| formula | space group | case | method | remark | result |
|---|---|---|---|---|---|
| trigonal Cd1 Hg2 Se3 | P3m1 | neutral Hg vacancy (V_{Hg}) (site 1 of 2), periodic cell with 24 atoms | PBE+D4 | doubtful: the moment doesn't fit the electron count, so bands are partly filled on this k-mesh | calculated E_LUMO − E_HOMO 0.000 eV |
| trigonal Mo1 S2 Te2 W1 | P3m1 | neutral Mo vacancy (V_{Mo}), periodic cell with 24 atoms | HSE | doubtful: the step to a band edge, which was taken from another method's bands, may not hold here | calculated E_LUMO − E_HOMO 0.000 eV |
| monoclinic Nb1 Sc1 Si2 Te8 | Cm | neutral Si vacancy (V_{Si}) (next to 1 Nb and 3 Te), periodic cell with 36 atoms | GGA-PBEsol | - | calculated E_LUMO − E_HOMO 0.000 eV |
| monoclinic Al1 Ga2 In2 P5 | Cm | neutral P vacancy (V_{P}) (site 5 of 5), periodic cell with 30 atoms | GGA-PBE | - | calculated E_LUMO − E_HOMO 0.000 eV |
| monoclinic Hf1 Mg1 O7 Si2 | C2 | Cu substituting for Mg (Cu_{Mg}), 1 in every 4 substituted | HSE | - | calculated E_LUMO − E_HOMO 3.861 eV; net magnetic moment of the simulation cell (spin only) 1 Bohr magnetons; maximum atom-resolved spin moment 0.794 Bohr magnetons |
| YSc2N3 | Cmcm | - | GGA-PBE | - | calculated E_LUMO − E_HOMO 0.076 eV |
| Ir₂Pb₂O₇ pyrochlore | - | neutral Ir self-interstitial (Irᵢ), periodic cell with 44 atoms | r²SCAN | - | calculated E_LUMO − E_HOMO 0.000 eV |
| trigonal S7 Se1 Sn2 Zr2 | P3m1 | Sb substituting for Sn (Sb_{Sn}) (site 1 of 2), doped with 16.7% antimony | LDA | - | calculated E_LUMO − E_HOMO 0.000 eV |
| monoclinic Ge1 N8 Si5 | Pm | neutral N vacancy (V_{N}) (site 5 of 8), periodic cell with 28 atoms | LDA | - | calculated E_LUMO − E_HOMO 0.000 eV |
| monoclinic Ge1 N4 Si1 Sn1 | Pm | neutral Sn vacancy (V_{Sn}) (site 1 of 2), periodic cell with 28 atoms | LAK | - | calculated E_LUMO − E_HOMO 0.700 eV |
| Cd3HgSe4 | P3m1 | - | GGA-PBEsol | - | calculated E_LUMO − E_HOMO 0.021 eV |
| VS2O8 | R3 | neutral O vacancy (site 3 of 8), 33-atom cell | PBEsol+U | - | calculated E_LUMO − E_HOMO 1.370 eV |